Computed values

InPt4Sb in C2/m, no. 12 by DFT-r2SCAN (remark: doubtful: it includes the strain energy of another functional's geometry) → formation energy per atom -0.34 eV/atom